Relaxed structures from a DFT study of an O vacancy near the interface of amorphous Al2O3 on monolayer MoS2

They can include metastable forms and reference structures, such as a clean host or a free molecule. Learned potentials proposed many of the starting structures, and made any amorphous part.

A periodic cell (Al60H8Mo16O93S32), relaxed in r2SCAN+rVV10:
209
Lattice="12.6898 0 0 0 10.9897 0 0 0 19.6064" pbc="T T T"
S 3.6 1.626 1.531
S 6.766 1.623 1.524
S 9.939 1.621 1.53
S 5.178 4.365 1.528
S 8.351 4.37 1.519
S 11.538 4.368 1.52
S 0.434 7.116 1.505
S 3.607 7.107 1.52
S 6.767 7.116 1.53
S 9.932 7.125 1.517
S 2.028 9.859 1.535
S 5.187 9.861 1.534
S 8.35 9.863 1.525
S 11.501 9.864 1.536
S 0.402 1.634 1.602
S 2.004 4.359 1.559
Mo 2.018 0.708 3.091
Mo 5.185 0.707 3.088
Mo 8.347 0.704 3.082
Mo 11.516 0.697 3.102
Mo 0.419 3.472 3.124
Mo 3.598 3.452 3.1
Mo 6.769 3.453 3.086
Mo 9.942 3.466 3.079
Mo 2.016 6.203 3.079
Mo 5.185 6.193 3.088
Mo 8.355 6.198 3.078
Mo 11.531 6.21 3.061
Mo 0.413 8.944 3.068
Mo 3.61 8.933 3.086
Mo 6.774 8.948 3.091
Mo 9.934 8.951 3.09
S 3.604 1.614 4.644
S 6.769 1.624 4.647
S 9.932 1.634 4.631
S 8.357 4.37 4.644
S 11.513 4.409 4.629
S 0.424 7.119 4.629
S 3.601 7.107 4.645
S 6.773 7.113 4.645
S 9.947 7.116 4.63
S 2.002 9.841 4.606
S 5.186 9.863 4.649
S 11.528 9.853 4.647
S 0.422 1.621 4.663
S 2.017 4.388 4.663
S 5.188 4.364 4.652
S 8.354 9.867 4.653
H 1.957 10.689 6.608
H 8.349 7.142 6.753
H 9.161 1.467 6.934
H 3.302 2.366 7.325
O 11.456 3.49 7.322
O 2.331 2.623 7.419
O 2.336 10.919 7.471
O 11.659 6.592 7.664
O 8.539 7.014 7.694
O 10.58 9.194 7.663
O 12.435 0.659 7.836
O 9.546 1.51 7.816
O 4.869 2.169 7.773
O 0.759 8.915 7.821
O 6.66 4.721 7.88
O 3.845 4.85 8.032
Al 11.264 1.999 8.129
Al 12.018 4.9 8.097
O 1.084 5.349 8.053
O 2.759 7.59 8.065
Al 0.774 7.158 8.241
Al 10.259 7.595 8.18
Al 12.039 9.906 8.207
Al 1.419 1.311 8.293
Al 5.285 3.78 8.327
O 7.053 0.484 8.415
Al 2.561 9.357 8.404
Al 5.349 0.651 8.518
Al 2.22 4.078 8.495
Al 7.146 6.196 8.569
Al 3.979 6.49 8.626
O 5.631 7.248 8.588
O 4.534 9.966 8.572
Al 8.448 1.101 9.185
O 0.622 2.776 9.229
Al 5.587 8.815 9.455
O 2.403 1.007 9.793
O 11.596 4.802 9.831
O 10.941 1.916 9.888
O 10.147 7.241 9.881
O 0.248 7.277 9.979
O 12.077 9.944 10.002
O 9.384 0.01 10.204
O 2.718 3.789 10.181
O 5.35 3.812 10.166
O 2.188 9.206 10.165
O 5.145 1.04 10.294
O 7.622 6.255 10.268
O 7.889 2.348 10.436
O 3.541 6.341 10.377
O 6.948 9.311 10.425
Al 1.661 2.431 10.685
Al 11.823 3.25 10.662
Al 11.546 6.365 10.737
Al 11.243 0.315 10.813
Al 6.128 2.396 10.92
Al 0.502 8.81 10.897
Al 3.599 0.679 11.038
O 4.713 8.576 10.997
Al 3.087 7.933 11.121
Al 3.926 4.729 11.155
Al 8.323 10.098 11.237
Al 8.977 7.149 11.3
O 0.169 1.007 11.4
Al 6.841 5.618 11.718
O 0.531 3.304 11.848
Al 8.807 3.012 11.865
O 9.255 8.798 11.919
O 10.53 3.472 11.972
O 10.241 6.156 12.037
Al 5.793 9.728 11.965
O 2.77 1.876 12.149
O 5.278 5.158 12.322
O 12.576 5.733 12.252
O 1.763 7.965 12.267
O 12.04 8.424 12.311
O 7.122 10.97 12.255
O 7.622 4.184 12.415
O 4.148 10.608 12.351
O 10.656 10.86 12.497
O 5.825 2.316 12.655
O 2.853 4.585 12.703
O 7.791 6.745 12.698
Al 0.741 1.623 12.933
O 8.794 1.795 13.117
Al 1.006 4.512 13.121
Al 10.888 4.887 13.066
Al 10.609 9.158 13.128
Al 0.421 7.195 13.176
O 6.17 8.786 13.384
O 1.483 0.119 13.739
Al 10.301 1.094 13.687
Al 7.072 1.223 13.656
Al 3.231 2.816 13.688
Al 6.114 3.865 13.71
Al 3.241 10.857 13.834
O 11.992 1.589 14.074
O 1.482 2.919 14.139
Al 3.35 5.874 14.077
Al 8.131 5.879 14.166
O 1.47 5.965 14.23
O 12.138 4.364 14.295
O 9.567 4.822 14.285
Al 4.804 8.083 14.299
O 4.403 3.902 14.509
O 9.479 8.659 14.538
O 3.743 1.337 14.682
O 12.018 7.2 14.689
O 6.925 2.637 14.819
O 6.619 5.282 14.792
O 11.72 9.787 14.827
Al 7.335 9.153 14.88
O 3.647 9.492 14.879
O 6.822 10.917 14.89
Al 0.296 10.969 15.041
O 9.729 0.464 15.189
Al 12.562 2.864 15.394
Al 0.03 5.685 15.675
O 5.942 8.241 15.667
O 8.461 6.642 15.779
Al 10.144 7.199 15.771
O 3.492 5.791 15.948
Al 9.879 4.386 16.022
Al 12.523 8.426 15.997
Al 9.972 9.836 16.036
O 0.496 1.308 16.226
O 10.77 2.851 16.203
Al 4.391 4.321 16.25
O 1.142 9.664 16.154
Al 4.06 1.458 16.437
O 10.976 5.706 16.396
O 0.638 4.144 16.482
Al 2.881 9.535 16.468
O 8.199 9.665 16.477
Al 7.017 2.792 16.593
Al 7.085 5.551 16.639
Al 7.014 0.061 16.721
Al 9.82 1.433 16.663
O 0.902 7.054 16.665
O 8.327 4.173 16.808
O 10.901 8.431 16.79
O 5.713 1.379 16.935
O 3.321 3.032 16.859
O 5.896 4.133 17.033
O 2.997 0.202 17.198
O 8.143 1.474 17.162
Al 2.547 6.629 17.223
Al 5.522 8.089 17.343
O 3.58 8.156 17.368
O 10.552 0.041 17.455
Al 1.919 3.851 17.645
Al 1.339 0.784 17.659
O 6.316 6.656 17.775
O 5.913 9.822 17.804
H 11.322 10.883 18.036
O 2.45 5.324 18.345
O 1.472 2.358 18.545
H 5.418 10.265 18.503
O 0.323 10.821 18.674
H 0.524 9.939 18.988
H 0.972 2.343 19.383

A periodic cell (Al60H8Mo16O93S32), relaxed in r2SCAN+rVV10:
209
Lattice="12.6898 0 0 0 10.9897 0 0 0 19.6064" pbc="T T T"
S 3.616 1.645 1.519
S 6.783 1.644 1.52
S 9.952 1.642 1.526
S 2.017 4.385 1.541
S 5.196 4.387 1.519
S 8.366 4.39 1.517
S 11.548 4.389 1.514
S 0.442 7.137 1.496
S 3.623 7.129 1.51
S 6.782 7.136 1.524
S 9.944 7.147 1.514
S 2.043 9.879 1.524
S 5.204 9.882 1.52
S 8.366 9.885 1.522
S 11.51 9.885 1.532
S 0.413 1.656 1.592
Mo 2.032 0.73 3.077
Mo 5.198 0.727 3.078
Mo 8.364 0.726 3.08
Mo 11.528 0.719 3.096
Mo 0.433 3.494 3.111
Mo 3.612 3.473 3.085
Mo 6.782 3.474 3.081
Mo 9.957 3.484 3.075
Mo 2.029 6.227 3.067
Mo 5.198 6.213 3.08
Mo 8.369 6.219 3.075
Mo 11.543 6.229 3.056
Mo 0.425 8.965 3.058
Mo 3.626 8.954 3.074
Mo 6.788 8.969 3.083
Mo 9.947 8.971 3.089
S 3.615 1.636 4.631
S 6.78 1.643 4.641
S 9.948 1.654 4.634
S 2.032 4.412 4.646
S 5.198 4.384 4.644
S 8.371 4.389 4.64
S 11.531 4.427 4.624
S 0.438 7.14 4.62
S 3.612 7.129 4.636
S 6.784 7.134 4.639
S 9.961 7.135 4.629
S 2.017 9.861 4.59
S 5.198 9.884 4.638
S 8.366 9.888 4.649
S 11.544 9.874 4.643
S 0.438 1.642 4.652
H 1.972 10.648 6.574
H 8.346 7.003 6.779
H 9.063 2.011 7.075
H 3.22 2.356 7.304
O 2.247 2.662 7.345
O 11.372 3.55 7.333
O 2.293 10.928 7.445
O 11.659 6.617 7.702
O 8.528 6.924 7.727
O 10.55 9.177 7.654
O 12.352 0.667 7.823
O 4.724 2.081 7.777
O 9.47 1.666 7.876
O 0.759 8.927 7.857
O 6.656 4.594 8.003
O 3.862 4.826 8.097
Al 12.007 4.925 8.122
O 1.078 5.372 8.051
Al 1.344 1.335 8.211
Al 11.269 2.067 8.185
Al 10.237 7.586 8.2
Al 12.001 9.902 8.215
Al 0.781 7.175 8.298
O 2.739 7.605 8.31
Al 5.259 3.649 8.396
O 4.561 9.922 8.443
Al 2.209 4.089 8.454
Al 2.528 9.407 8.471
Al 7.135 6.106 8.618
O 5.628 7.167 8.589
Al 5.167 0.646 8.685
Al 3.968 6.451 8.763
O 6.839 1.102 9.113
O 0.481 2.782 9.194
Al 8.555 1.421 9.402
Al 5.546 8.759 9.378
O 2.356 1.132 9.651
O 10.868 1.958 9.945
O 11.579 4.869 9.859
O 10.119 7.261 9.909
O 0.271 7.342 10.013
O 12.025 9.924 10.002
O 2.626 3.782 10.141
O 9.367 0.058 10.177
O 5.274 3.46 10.202
O 2.177 9.683 10.239
O 7.608 6.219 10.325
O 6.909 9.36 10.264
O 4.862 0.619 10.487
O 3.708 6.187 10.523
Al 1.605 2.408 10.639
O 8.019 2.589 10.643
Al 11.772 3.314 10.684
Al 11.221 0.307 10.815
Al 6.195 1.969 10.848
Al 11.552 6.444 10.764
Al 3.144 0.191 10.946
O 4.67 8.578 10.901
Al 0.598 8.889 10.907
Al 3.986 4.477 11.107
Al 8.252 10.117 11.114
Al 8.951 7.175 11.333
O 0.16 0.941 11.384
Al 3.454 7.567 11.665
O 0.494 3.272 11.834
Al 6.836 5.644 11.795
Al 5.645 9.936 11.79
O 9.19 8.856 11.879
O 7.061 0.156 12.04
O 10.555 3.567 12.037
O 2.608 1.694 12.13
Al 8.838 3.149 12.07
O 10.258 6.262 12.112
O 1.812 7.968 12.172
O 5.292 5.049 12.327
O 12.591 5.731 12.251
O 12.09 8.445 12.319
O 3.935 10.395 12.408
O 10.651 10.853 12.504
O 5.879 2.308 12.619
O 2.889 4.386 12.627
O 7.691 4.335 12.682
O 7.754 6.816 12.754
Al 0.763 1.56 12.907
Al 1.027 4.46 13.094
Al 10.959 4.973 13.101
Al 0.5 7.189 13.141
Al 10.594 9.137 13.063
O 8.822 1.825 13.204
O 6.172 8.971 13.214
Al 7.081 1.255 13.622
Al 3.217 2.713 13.617
Al 10.322 1.075 13.707
Al 6.091 3.829 13.706
O 1.422 0.047 13.787
Al 3.16 10.805 13.873
Al 3.458 5.655 13.962
O 12.006 1.573 14.081
O 1.486 2.875 14.136
Al 8.111 5.75 14.12
O 1.611 5.917 14.118
Al 4.851 8.247 14.144
O 12.2 4.382 14.312
O 9.64 4.823 14.313
O 4.35 3.886 14.483
O 9.492 8.626 14.489
O 3.751 1.285 14.652
O 12.129 7.165 14.664
O 6.883 2.624 14.828
O 6.557 5.266 14.815
Al 7.422 9.136 14.757
O 6.92 10.908 14.804
O 3.622 9.439 14.907
O 11.713 9.762 14.879
Al 0.257 10.968 15.088
O 9.773 0.442 15.209
Al 12.6 2.851 15.382
O 5.987 8.219 15.504
Al 0.049 5.662 15.683
O 8.453 6.578 15.743
O 3.67 5.898 15.794
Al 10.107 7.162 15.769
Al 9.907 4.368 16.041
Al 12.542 8.39 15.985
Al 10.02 9.809 16.016
O 10.802 2.837 16.219
Al 4.415 4.346 16.248
O 1.132 9.653 16.222
O 0.506 1.308 16.253
Al 4.088 1.439 16.402
O 11.002 5.702 16.399
O 8.232 9.622 16.414
O 0.673 4.132 16.489
Al 2.876 9.522 16.5
Al 7.063 0.028 16.646
Al 7.023 2.763 16.597
Al 7.091 5.522 16.61
O 0.974 7.015 16.629
Al 9.853 1.413 16.675
O 3.353 3.012 16.8
O 8.338 4.141 16.792
O 10.907 8.374 16.773
O 5.739 1.328 16.892
O 8.164 1.444 17.142
O 5.904 4.099 17.052
Al 2.652 6.623 17.101
O 3.02 0.196 17.19
Al 5.562 8.08 17.201
O 3.634 8.151 17.338
O 10.577 0.012 17.469
Al 1.976 3.816 17.614
Al 1.365 0.773 17.67
O 6.323 6.659 17.701
O 5.946 9.795 17.69
H 11.337 10.873 18.065
O 2.662 5.28 18.177
H 5.421 10.241 18.364
O 1.536 2.35 18.55
O 0.362 10.836 18.723
H 0.517 9.915 18.936
H 1.032 2.348 19.387

A periodic cell (Al60H8Mo16O93S32, charge +2), relaxed in r2SCAN+rVV10:
209
Lattice="12.6898 0 0 0 10.9897 0 0 0 19.6064" pbc="T T T"
S 10.121 1.75 1.546
S 6.948 1.751 1.546
S 5.366 4.497 1.55
S 8.535 4.495 1.543
S 11.711 4.504 1.544
S 10.115 7.249 1.544
S 5.367 9.99 1.549
S 8.535 9.988 1.543
S 0.587 1.764 1.593
S 3.781 1.753 1.551
S 2.194 4.513 1.565
S 3.786 7.238 1.557
S 6.948 7.241 1.553
S 0.609 7.254 1.556
S 2.203 9.983 1.585
S 11.689 9.982 1.573
Mo 2.195 0.847 3.113
Mo 5.364 0.833 3.106
Mo 8.532 0.829 3.099
Mo 11.697 0.829 3.117
Mo 0.6 3.599 3.125
Mo 3.784 3.582 3.113
Mo 6.952 3.581 3.108
Mo 10.124 3.588 3.104
Mo 2.195 6.339 3.121
Mo 5.367 6.32 3.115
Mo 8.538 6.323 3.102
Mo 11.706 6.337 3.099
Mo 0.593 9.072 3.126
Mo 3.798 9.065 3.116
Mo 6.955 9.079 3.106
Mo 10.109 9.073 3.117
S 2.201 9.99 4.65
S 3.783 1.747 4.663
S 6.951 1.747 4.667
S 0.594 1.755 4.671
S 10.114 1.755 4.654
S 2.197 4.505 4.674
S 5.371 4.489 4.673
S 8.54 4.494 4.668
S 11.701 4.523 4.652
S 0.596 7.239 4.678
S 3.79 7.239 4.679
S 6.957 7.244 4.663
S 10.115 7.24 4.663
S 5.374 9.993 4.665
S 8.529 9.995 4.672
S 11.692 9.989 4.68
H 2.257 10.676 6.724
H 7.92 7.103 6.889
H 8.742 1.236 7.022
O 11.206 3.334 7.251
H 3.143 2.256 7.441
O 2.127 2.497 7.464
O 11.322 6.355 7.702
O 10.164 8.993 7.724
O 2.131 10.739 7.691
O 12.166 0.528 7.818
O 9.283 1.279 7.814
O 4.604 2.232 7.8
O 8.216 6.941 7.8
O 3.739 4.892 7.879
O 0.242 8.74 7.863
O 5.287 10.244 7.941
Al 10.975 1.854 8.03
O 0.816 5.216 7.964
O 2.434 7.559 7.977
O 6.545 4.704 8.144
Al 11.771 4.655 8.144
Al 11.565 9.843 8.146
Al 2.151 4.117 8.247
Al 0.326 6.95 8.169
Al 9.928 7.37 8.222
Al 1.138 1.233 8.351
Al 5.139 3.782 8.406
Al 3.806 6.563 8.428
O 5.447 7.289 8.407
Al 1.873 9.148 8.415
Al 5.393 0.856 8.53
Al 6.884 6.22 8.801
Al 5.528 8.963 9.026
O 6.882 1.573 9.073
O 0.309 2.588 9.309
Al 8.593 1.558 9.516
O 10.497 1.87 9.788
O 2.084 0.953 9.885
O 11.409 4.539 9.89
O 9.827 6.887 9.913
O 2.537 3.892 9.959
O 12.569 7.104 9.955
O 11.61 9.919 9.969
O 3.431 6.379 10.172
O 1.666 9.034 10.216
O 5.123 3.714 10.273
O 4.256 8.961 10.296
O 6.706 9.267 10.313
O 9.047 0.064 10.406
O 4.971 0.841 10.35
Al 1.613 2.578 10.603
O 7.134 6.533 10.562
Al 11.66 2.92 10.74
Al 11.287 6.076 10.744
Al 12.66 8.715 10.674
Al 6.197 2.305 10.788
O 8.013 2.712 10.781
Al 10.8 0.232 10.903
Al 2.937 7.942 10.908
Al 3.384 0.655 10.998
Al 3.793 4.753 10.981
Al 8.04 9.948 11.246
Al 8.749 6.968 11.402
O 12.206 1.146 11.489
Al 5.404 9.797 11.592
O 0.473 3.213 11.846
O 9.127 8.673 11.808
O 2.715 1.913 12.069
Al 6.146 6.774 12.07
O 10.486 3.416 12.152
O 10.109 6.114 12.184
O 3.818 10.466 12.241
Al 8.731 3.114 12.296
O 12.477 5.638 12.285
O 4.745 5.756 12.306
O 12.132 8.385 12.343
O 6.834 10.707 12.323
O 2.734 4.456 12.514
O 2.21 7.4 12.45
O 5.998 2.235 12.612
O 10.511 10.64 12.641
O 5.348 8.305 12.689
Al 0.551 1.586 12.889
O 7.611 4.319 12.937
O 7.637 6.919 13.006
Al 10.477 8.927 13.005
Al 0.935 4.373 13.137
Al 10.883 4.838 13.177
Al 0.468 7.068 13.151
O 8.784 1.623 13.255
Al 3.179 6.028 13.343
O 1.387 0.095 13.646
Al 3.206 2.797 13.624
Al 7.095 0.959 13.697
Al 10.29 0.906 13.842
Al 6.215 3.618 13.848
Al 3.134 10.865 13.769
O 1.462 2.842 14.123
O 11.968 1.504 14.194
Al 8.021 5.641 14.173
O 1.499 5.776 14.213
O 4.443 3.861 14.401
O 12.143 4.283 14.364
O 9.616 4.799 14.443
Al 4.862 8.3 14.384
O 3.798 1.291 14.546
O 9.646 8.507 14.541
O 12.121 7.155 14.679
O 3.791 6.914 14.773
O 6.899 2.373 14.933
O 3.803 9.651 14.87
O 7.186 10.559 14.908
O 6.513 5.146 15.034
O 11.813 9.802 15.124
Al 0.393 10.963 15.125
Al 7.916 8.713 15.228
O 9.846 0.394 15.419
Al 12.61 2.798 15.456
O 6.185 8.213 15.505
Al 0.102 5.626 15.666
O 8.454 6.712 15.749
Al 10.244 7.111 15.793
Al 12.668 8.38 16.014
O 1.351 9.579 16.042
Al 9.998 4.303 16.131
Al 4.622 4.222 16.161
O 0.688 1.311 16.279
Al 4.279 1.301 16.288
Al 2.854 6.796 16.338
Al 10.305 9.822 16.283
O 10.901 2.797 16.37
O 11.079 5.649 16.445
O 0.743 4.121 16.487
O 1.109 6.981 16.538
Al 3.03 9.601 16.483
Al 7.107 2.595 16.709
O 3.544 2.832 16.658
O 8.54 9.498 16.718
Al 7.263 10.861 16.728
Al 7.138 5.38 16.759
O 5.88 1.117 16.895
Al 9.973 1.376 16.869
O 8.422 4.085 16.858
O 3.311 5.228 16.936
O 11.068 8.273 16.866
O 3.794 8.142 17.128
O 3.17 0.205 17.206
O 5.99 3.915 17.174
Al 5.669 8.024 17.225
O 8.274 1.352 17.303
Al 2.242 3.815 17.274
O 10.784 0.025 17.674
Al 1.599 0.93 17.723
O 6.324 6.561 17.727
O 6.133 9.664 17.776
H 11.614 10.926 18.192
O 1.823 2.562 18.51
H 5.687 10.103 18.511
O 0.591 10.866 18.621
H 1.247 2.69 19.283
H 0.876 10.323 19.36

A periodic cell (Al60H8Mo16O93S32, charge +2), relaxed in r2SCAN+rVV10:
209
Lattice="12.6898 0 0 0 10.9897 0 0 0 19.6064" pbc="T T T"
S 3.793 1.567 1.538
S 6.961 1.567 1.533
S 10.131 1.567 1.536
S 2.203 4.318 1.538
S 5.378 4.307 1.527
S 8.546 4.311 1.526
S 11.723 4.318 1.519
S 0.618 7.074 1.515
S 3.8 7.054 1.511
S 6.964 7.058 1.524
S 10.122 7.07 1.518
S 2.209 9.811 1.54
S 5.383 9.812 1.518
S 8.546 9.812 1.525
S 11.695 9.809 1.549
S 0.594 1.569 1.599
Mo 5.377 0.646 3.09
Mo 8.543 0.648 3.089
Mo 11.703 0.644 3.109
Mo 2.211 0.653 3.1
Mo 0.613 3.421 3.106
Mo 3.794 3.399 3.095
Mo 6.964 3.398 3.091
Mo 10.138 3.409 3.086
Mo 5.378 6.139 3.08
Mo 8.549 6.143 3.08
Mo 2.208 6.158 3.076
Mo 11.718 6.157 3.064
Mo 0.606 8.892 3.087
Mo 3.806 8.881 3.072
Mo 6.965 8.894 3.08
Mo 10.121 8.893 3.093
S 10.128 1.578 4.644
S 2.208 4.34 4.645
S 5.38 4.315 4.65
S 8.552 4.316 4.649
S 11.717 4.353 4.625
S 0.612 7.06 4.636
S 3.799 7.057 4.634
S 6.965 7.06 4.639
S 10.13 7.06 4.638
S 2.215 9.784 4.62
S 5.377 9.798 4.636
S 0.61 1.574 4.658
S 3.797 1.563 4.651
S 6.96 1.565 4.652
S 8.539 9.807 4.652
S 11.709 9.8 4.658
H 2.458 0.002 6.634
H 8.721 1.357 7.005
H 7.932 7.059 7.01
O 11.245 3.4 7.251
H 3.156 2.428 7.408
O 2.157 2.682 7.433
O 2.118 10.909 7.535
O 0.336 8.742 7.714
O 9.271 1.392 7.79
O 4.657 2.369 7.825
O 11.25 6.379 7.754
O 2.862 7.835 7.791
O 10.274 9.071 7.839
O 12.19 0.594 7.856
O 3.807 5.028 7.913
O 8.253 7.017 7.924
O 5.285 10.367 7.863
Al 10.976 1.909 7.999
O 0.833 5.375 7.968
Al 11.805 4.689 8.198
Al 0.172 7.035 8.202
Al 1.984 9.245 8.161
Al 11.715 9.869 8.243
Al 1.158 1.377 8.278
Al 2.19 4.293 8.253
O 6.625 4.803 8.32
Al 9.942 7.467 8.314
Al 3.949 6.701 8.449
Al 5.414 0.956 8.505
Al 5.178 3.912 8.455
O 5.598 7.371 8.472
Al 5.587 9.08 8.935
Al 6.962 6.318 8.996
O 6.902 1.625 9.116
O 0.34 2.759 9.257
Al 8.641 1.631 9.509
O 2.129 1.121 9.772
O 10.539 1.981 9.758
O 11.419 4.66 9.939
O 1.789 9.229 9.928
O 2.55 4.061 9.972
O 9.859 7.018 10.014
O 12.603 7.218 9.966
O 11.838 9.935 10.05
O 3.507 6.535 10.218
O 6.801 9.473 10.156
O 9.185 0.115 10.324
O 4.965 0.867 10.344
O 5.126 3.825 10.323
O 4.366 9.085 10.26
Al 1.635 2.702 10.553
Al 11.699 3.019 10.725
Al 6.226 2.407 10.77
O 8.049 2.8 10.757
Al 11.331 6.208 10.817
O 7.167 6.686 10.784
Al 2.953 8.16 10.803
Al 10.935 0.268 10.851
Al 3.332 0.682 10.926
Al 0.28 8.742 10.858
Al 3.811 4.902 11.016
Al 8.104 10.073 11.161
O 12.289 1.269 11.421
Al 5.469 10.061 11.386
Al 8.81 7.086 11.483
O 0.526 3.349 11.824
O 9.06 8.791 11.905
O 2.622 1.891 12.037
O 1.713 8.014 12.073
O 6.908 10.971 12.146
Al 8.788 3.222 12.249
O 10.554 3.442 12.18
O 3.839 10.547 12.199
O 12.473 5.712 12.308
O 10.063 6.105 12.256
Al 6.193 7.025 12.306
O 11.974 8.349 12.357
O 2.905 4.381 12.525
O 4.799 5.971 12.532
O 5.935 2.389 12.583
O 5.628 8.685 12.65
O 10.566 10.744 12.582
Al 0.627 1.686 12.832
O 7.641 4.406 12.869
Al 10.493 9.042 13.025
Al 1.044 4.497 13.109
Al 0.504 7.164 13.138
O 8.757 1.736 13.209
Al 10.97 4.868 13.202
O 7.687 7.091 13.327
O 1.352 0.116 13.564
Al 7.012 1.166 13.557
Al 3.237 2.769 13.559
Al 10.293 1.041 13.73
Al 3.08 10.864 13.71
Al 3.587 5.556 13.826
Al 6.22 3.739 13.866
O 1.748 5.989 13.959
O 11.986 1.574 14.121
O 1.503 2.902 14.105
Al 8.14 5.562 14.152
Al 5.541 9.377 14.268
O 4.42 3.897 14.409
O 12.27 4.378 14.399
O 3.754 1.297 14.505
O 9.693 4.715 14.472
O 9.742 8.388 14.527
O 6.564 10.761 14.706
O 12.174 7.072 14.755
O 3.852 9.656 14.785
O 6.892 2.449 14.883
O 6.637 5.161 14.983
O 11.783 9.761 15.008
Al 0.335 10.951 15.003
Al 7.994 8.152 15.118
O 9.786 0.37 15.232
Al 12.646 2.795 15.425
O 6.189 8.182 15.358
O 3.847 6.001 15.549
Al 0.065 5.583 15.82
O 8.588 6.593 15.812
Al 10.38 7.037 15.778
O 1.352 9.534 15.882
Al 12.672 8.375 16.014
Al 10.195 9.752 16.056
O 0.627 1.243 16.213
Al 9.952 4.25 16.196
Al 4.149 1.381 16.265
O 10.855 2.736 16.323
Al 4.355 4.412 16.348
O 8.353 9.491 16.298
Al 3.026 9.538 16.355
O 11.069 5.572 16.543
Al 7.095 10.843 16.525
O 3.373 2.906 16.638
O 0.729 4.063 16.561
Al 9.877 1.307 16.72
Al 6.989 2.59 16.663
Al 7.074 5.316 16.736
O 1.07 6.926 16.652
O 11.049 8.29 16.83
O 5.756 1.181 16.861
O 8.354 4.024 16.893
Al 2.795 6.617 16.863
Al 5.592 7.984 17.043
O 3.102 0.157 17.102
O 8.165 1.271 17.112
O 5.869 3.952 17.089
O 3.736 8.134 17.153
O 10.617 10.909 17.514
Al 1.486 0.736 17.646
Al 2.102 3.704 17.565
O 6.322 6.59 17.625
O 6.02 9.664 17.561
O 3.093 5.13 17.75
H 11.418 10.758 18.052
H 5.554 10.108 18.281
O 0.487 10.585 18.449
O 1.684 2.283 18.558
H 0.711 10.104 19.249
H 1.204 2.284 19.413
